{"compound": "defect chalcopyrite HgGa2Te4", "system": "bands: hse06, direction: fastest, kelvin: 300, field: 20, length: 50, height: 0.17", "method": "ensemble Monte Carlo (on r²SCAN's valleys corrected by HSE06, with an input set by hand)", "remark": "with an input chosen by hand", "peak electron drift velocity [10⁷ cm/s]": 0.69, "electric field to reach 90% of the maximum electron drift velocity [kV/cm]": 13, "electron velocity roll-off from the peak field Ep to 2E_p [%]": 15, "electron drift velocity vd at E = 20 kV/cm [10⁷ cm/s]": 0.688, "mean electron energy ⟨E⟩ (F = 20 kV/cm) [eV]": 0.113, "electron ⟨v⟩ over the first 50 nm travelled at F = 20 kV/cm [10⁷ cm/s]": 0.80}
{"compound": "In2AlN3", "space_group": "Cmc21", "system": "bands: hse06, direction: fastest, kelvin: 300, field: 100, length: 50", "method": "ensemble Monte Carlo (on r²SCAN's valleys corrected by HSE06)", "peak electron drift velocity [10⁷ cm/s]": 3.22, "electric field to reach 90% of the maximum electron drift velocity [kV/cm]": 100, "threshold field Eth for peak electron velocity [kV/cm]": 150, "electron velocity roll-off from the peak field Ep to 2E_p [%]": 29, "electron drift velocity vd at E = 100 kV/cm [10⁷ cm/s]": 2.84, "mean electron energy ⟨E⟩ (F = 100 kV/cm) [eV]": 0.192}